Simulation summary

compound	space group	case	functional	remark	isotropic ¹³⁹La hyperfine coupling a [MHz]	axial ¹³⁹La hyperfine coupling b (A∥ = a + 2b) [MHz]
hexagonal La2O3	P-3m1	Cu on La's site, charge +1, spin 1/2, about C1 symmetry, nucleus: La with 7 O at 2.33 to 2.81 Å, 2.81 Å from the atom with the most spin	r2SCAN on HSE06 geometries	a lower, rearranged state exists; the isotropic part lacks core polarization	-15.1	-0.77
ordered Hf0.5Zr0.5O2	Pc, monoclinic	La–Ta defect pair (La_Hf–Ta_Hf), polar orthorhombic phase, Hf and Zr in alternate (001) planes, charge +1, spin 1/2, about C1 symmetry, nucleus: La with 8 O at 2.29 to 2.96 Å, part of the defect, 2.32 Å from the atom with the most spin	DD-PBE0 on HSE06 geometries	a lower, rearranged state exists; the isotropic part lacks core polarization	106	48.1
baddeleyite-type hafnium dioxide	-	Al–La defect pair (Al_Hf–La_Hf), charge -1, spin 1/2, about C1 symmetry, nucleus: La with 8 O at 2.23 to 3.26 Å, part of the defect, 2.47 Å from the atom with the most spin	DD-PBE0 on HSE06 geometries	this charge is never the stable one; the isotropic part lacks core polarization	86.4	20.7